Computed values

formula	symmetry	system	theory	remark	result
3R-WSe2	R3m, rhombohedral	at T = 300 K	r2SCAN+rVV10	-	frequency below which phonons contribute 50% of κ_L in 100 nm grains 82 cm^-1; frequency below which phonons contribute 90% of κ_L in 100 nm grains 124 cm^-1
α-CaAlF5	-	-	r2SCAN	-	static dielectric constant 5.7
ZnGa2Te3S	P1	at 600 K	r2SCAN+rVV10	-	cutoff frequency for 50% of the phonon heat transport 36 cm^-1; cutoff frequency for 90% of the phonon heat transport 64 cm^-1
Mg2MoO4(SeO3)	P21, monoclinic	at T = 600 K	r2SCAN	-	frequency below which phonons contribute 50% of κ_L in 100 nm grains 51 cm^-1; frequency below which phonons contribute 90% of κ_L in 100 nm grains 354 cm^-1
Hg2GeSiP4	I-4, tetragonal	-	HSE06 + spin-orbit coupling	-	intrinsic electron or hole concentration at 900 K 3.9e+15 per cm³
BiAlF6	R-3, rhombohedral	holes	HSE06 + spin-orbit coupling	The holes are so heavy that they may hop rather than move in bands, which the calculation assumes	thermopower S with 1e+18 carriers/cm³ at 900 K 834 uV/K; thermopower S with 1e+19 carriers/cm³ at 900 K 635 uV/K; thermopower S with 1e+20 carriers/cm³ at 900 K 437 uV/K; thermopower S with 1e+21 carriers/cm³ at 900 K 237 uV/K
CdBeS2	P-4m2, tetragonal	at T = 600 K	r2SCAN	-	median mean free path (MFP) of heat-conducting phonons 26 nm; median heat-carrier speed 2.7 km s⁻¹; median phonon lifetime (heat-carrying modes) 11 ps
C6H3KN2O4	Cc, monoclinic	electron transport	r2SCAN + spin-orbit coupling	-	thermopower S with 1e+18 carriers/cm³ at 600 K -711 uV/K; thermopower S with 1e+19 carriers/cm³ at 600 K -512 uV/K; thermopower S with 1e+20 carriers/cm³ at 600 K -315 uV/K; thermopower S with 1e+21 carriers/cm³ at 600 K -127 uV/K
monoclinic NaNiO2	-	at T = 600 K	r2SCAN+U	-	a-axis lattice thermal conductivity of a single 100 nm grain 5.0 W m⁻¹ K⁻¹; lattice thermal conductivity along the b axis within a single 100 nm grain 12 W m⁻¹ K⁻¹; c-axis lattice thermal conductivity of a single 100 nm grain 3.1 W m⁻¹ K⁻¹
K2PdP2	Cmcm, orthorhombic	-	r2SCAN + spin-orbit coupling	The undoped crystal's own electrons and holes change the coefficient by 10 μV/K or more up to 10¹⁸ per cm³ at 900 K, and the second set's often at heavier doping and lower temperature too. Those values hang on the gap, and on giving electrons and holes the same relaxation time. r2SCAN usually makes a gap too narrow. HSE06 gives these bands a gap of 1.77 eV	conductivity-to-relaxation-time ratio (undoped, a direction, 600 K) 0.00058 ×10¹⁸ per Ω m s; conductivity-to-relaxation-time ratio (undoped, a direction, 900 K) 0.028 ×10¹⁸ per Ω m s; b-axis electrical conductivity per relaxation time σ/τ of the undoped material at 600 K 8e-05 ×10¹⁸ per Ω m s; b-axis electrical conductivity per relaxation time σ/τ of the undoped material at 900 K 0.0046 ×10¹⁸ per Ω m s; relaxation-time-normalized electrical conductivity of the undoped crystal parallel to the c axis at 600 K 0.0018 ×10¹⁸ per Ω m s; relaxation-time-normalized electrical conductivity of the undoped crystal parallel to the c axis at 900 K 0.091 ×10¹⁸ per Ω m s
ZnSnSbAs	R3m, rhombohedral	electron transport	r2SCAN + spin-orbit coupling	The undoped crystal's own electrons and holes change the coefficient by 10 μV/K or more up to 10¹⁹ per cm³ at 300 K, up to 10¹⁹ at 600 K and up to 10²⁰ at 900 K, and the second set's often at heavier doping and lower temperature too. Those values hang on the overlap, and on giving electrons and holes the same relaxation time. r2SCAN can close a real gap. HSE06 gives these bands a gap of 0.24 eV	thermopower S with 1e+18 carriers/cm³ at 900 K -63 uV/K; thermopower S with 1e+19 carriers/cm³ at 900 K -83 uV/K; thermopower S with 1e+20 carriers/cm³ at 900 K -142 uV/K; thermopower S with 1e+21 carriers/cm³ at 900 K -66 uV/K
KMgSb	P4/nmm, tetragonal	-	HSE06 + spin-orbit coupling	-	thermopower S (undoped, T = 900 K) -417 uV/K